DFT-r2SCAN gives CsRb2CdF6 (P-1) a shortest Cd–F distance of 2.13 angstrom, a shortest Cs–F distance of 2.78 angstrom and a shortest Rb–F distance of 2.80 angstrom. DFT-r2SCAN predicts that CuNbPtRu (Pmmm, no. 47) has a shortest Nb–Ru distance of 2.63 angstrom and a shortest Pt–Cu distance of 2.63 angstrom. DFT-r2SCAN predicts that In3RhSc3Sn2 (P-62m, no. 189) has a shortest Rh–In distance of 2.74 angstrom, a shortest Sc–Rh distance of 2.84 angstrom and a shortest In–Sn distance of 2.86 angstrom. r2SCAN+rVV10 predicts that Y7SbAs5 (Cmcm) has a shortest Y–As distance of 2.79 angstrom and a shortest Y–Sb distance of 3.09 angstrom. DFT-r2SCAN predicts that Ga4Pd7Y3 (C2/m, no. 12) has a shortest Pd–Ga distance of 2.51 angstrom, a shortest Y–Ga distance of 2.96 angstrom and a shortest Y–Pd distance of 3.00 angstrom. r2SCAN+rVV10 predicts that Bi2CsInK2 (Ibam, no. 72) has a shortest In–Bi distance of 2.99 angstrom, a shortest K–Bi distance of 3.52 angstrom and a Cs–Cs nearest-neighbor distance of 3.86 angstrom. DFT-r2SCAN predicts that Sc4BiPTe2 (P2/m) has a shortest Sc–P distance of 2.64 angstrom, a shortest Sc–Bi distance of 2.89 angstrom and a shortest Sc–Te distance of 2.91 angstrom. DFT-r2SCAN predicts that Ca3Y3AgS8 (R-3m) has a shortest Y–S distance of 2.74 angstrom, a shortest Ag–S distance of 2.81 angstrom and a shortest Ca–S distance of 2.82 angstrom.